Simulation summary

| compound | symmetry | case | functional | remark | activation energy for net-transport (non-tracer) diffusion of Nb along the c axis at 300 °C [eV] | log10 of the mass-transport (non-tracer) diffusion coefficient of Nb along the c axis in cm²/s at 100 °C | log10 of the mass-transport (non-tracer) diffusion coefficient of Nb along the c axis in cm²/s at 300 °C | log10 of the mass-transport (non-tracer) diffusion coefficient of Nb along the c axis in cm²/s at 400 °C |
|---|---|---|---|---|---|---|---|---|
| Al3Nb | I4/mmm | 0.2 at.% excess Al, D022 structure | RPBE + transition-state theory with r2SCAN vibrations | the same calculation in r2SCAN missed its lab check on diffusion in compounds; leaves out a mechanism that could be faster; a lower path may exist | 5.38 | -72.5 | -47.2 | -40.1 |